[WC] Pb2STe (R-3m, rhombohedral): computed maximum gap around the Fermi energy = 0.351 eV, computed energy of the lowest unoccupied state relative to the highest occupied state = 0.351 eV
[PBEsol] InAl3N4 (Cm, monoclinic), neutral H interstitial (H_i), 32-atom simulation cell: computed maximum gap around the Fermi energy = 2.073 eV, computed energy of the lowest unoccupied state relative to the highest occupied state = 0.000 eV
[PBEsol] HfTi3O8 (P2/m), V substituting for Ti (site 1 of 2), 1 in 6: computed maximum gap around the Fermi energy = 1.208 eV, computed energy of the lowest unoccupied state relative to the highest occupied state = 0.084 eV
[r²SCAN] NaSnN (P63mc, hexagonal), substitutional In on the Sn site (In_Sn), 1 in every 8 substituted: computed maximum gap around the Fermi energy = 0.669 eV, computed energy of the lowest unoccupied state relative to the highest occupied state = 0.669 eV
[LDA] GaP (P3m1, trigonal), substitutional O on the P site (O_P), 1 in every 18 substituted: computed maximum gap around the Fermi energy = 0.238 eV, computed energy of the lowest unoccupied state relative to the highest occupied state = 0.000 eV [measured: undoped GaP (zincblende, F-43m): band gap 2.25 eV (300 K)]
[PBE0@PBE] NaCaHSiO4 (P21, monoclinic): computed maximum gap around the Fermi energy = 7.146 eV, computed energy of the lowest unoccupied state relative to the highest occupied state = 7.146 eV
[PBE] beta-Si3N4, substitutional S on the N site (S_N) (site 1 of 2), 1 in every 16 substituted: computed maximum gap around the Fermi energy = 2.330 eV, computed energy of the lowest unoccupied state relative to the highest occupied state = 0.000 eV [measured: undoped Si3N4 (amorphous): band gap 5.0 eV (approximate value)]
[HSE06@PBE] cubic BaF2: computed maximum gap around the Fermi energy = 8.666 eV, computed energy of the lowest unoccupied state relative to the highest occupied state = 8.666 eV [measured: band gap 10.6 eV]
[HSE06@PBE] Au2O3 (Fdd2), neutral O vacancy (2-fold site), 30-atom cell: computed maximum gap around the Fermi energy = 1.745 eV, computed energy of the lowest unoccupied state relative to the highest occupied state = 1.745 eV
[HSEsol] Zr2IrAuSn2 (R3m): computed maximum gap around the Fermi energy = 1.560 eV, computed energy of the lowest unoccupied state relative to the highest occupied state = 1.560 eV
[PBE+D3(BJ)] WMo3S8 (Pmm2, orthorhombic): computed maximum gap around the Fermi energy = 0.780 eV, computed energy of the lowest unoccupied state relative to the highest occupied state = 0.780 eV
[PBEsol] InScO3 (R32, rhombohedral), neutral vacant In site (Va_In), 40-atom simulation cell: computed maximum gap around the Fermi energy = 2.717 eV, computed energy of the lowest unoccupied state relative to the highest occupied state = 0.000 eV